First-principles data

AlFe₇N₂ (P4/mmm); PBEsol+DMFT; largest persistent d-electron local moment in the paramagnet: 2.706 μ_B; max. instantaneous d moment: 2.879 μ_B
Co₄MnTe₆ (R3̄), (0001) in-plane biaxial strain of -3%; PBEsol+DMFT (remark: not the ground state); largest persistent d-electron local moment in the paramagnet: 2.942 μ_B; max. instantaneous d moment: 3.200 μ_B
GeP₄TiZn₂ (I4̄); PBEsol+DMFT; largest persistent d-electron local moment in the paramagnet: 0.000 μ_B; max. instantaneous d moment: 1.482 μ_B
Fe₅In (P3̄m1); PBEsol+DMFT; largest persistent d-electron local moment in the paramagnet: 2.214 μ_B; max. instantaneous d moment: 2.548 μ_B